Computed values

monoclinic La5PbSiO12 [C2] by HSE06 (remark: doubtful: the cell and its end members may not have kept one structure) → alloy formation enthalpy from the C2/m parent compounds La5Pb2O12 and La5Si2O12 -12.98 meV atom⁻¹